Computed values

Task: estimate the DFT (PBEsol) result for delafossite PdCoO$_2$(11$\bar{2}$0) (R$\bar{3}$m) (film thickness 7.2 Å) (remark: doubtful: it includes the strain energy of another functional's geometry).
Answer: surface energy 1.80 J/m2

Q: What does DFT (PBE) give for Zr$_2$SiGe(100) (Pmn2$_1$) (film thickness 3.8 Å) (remark: doubtful: it includes the strain energy of another functional's geometry)?
A: The surface energy is 1.66 J/m2.

Q: What does DFT (r2SCAN) give for LaCu$_2$Sn$_2$(100) (P4/nmm) (film thickness 4.5 Å) (remark: doubtful: it includes the strain energy of another functional's geometry)?
A: The surface energy is 0.96 J/m2.

Task: estimate the PET-OMat-S (machine-learned potential) result for hcp Rh(10$\bar{1}$1) (P6$_3$/mmc) (film thickness 8.2 Å).
Answer: surface energy 2.11 J/m2